Calculated properties

| crystal | space group | functional | elastic tensor component C44 [GPa] | maximum zone-centre vibrational frequency of the computational cell [cm⁻¹] | alloy formation enthalpy from the R3m parent compounds Sn3Ge2 and Sn3Si2 [meV per atom] | isotropic Poisson ratio (VRH) | hardness (Vickers, empirical estimate) [GPa] | vL (polycrystal) [km/s] |
|---|---|---|---|---|---|---|---|---|
| ordered Sn0.6Si0.3Ge0.1 | R3m | PET-OMAD-S (machine-learned potential) | 19.55 | 350.8 | 4.187 | 0.304 | 3.494 | 4.043 |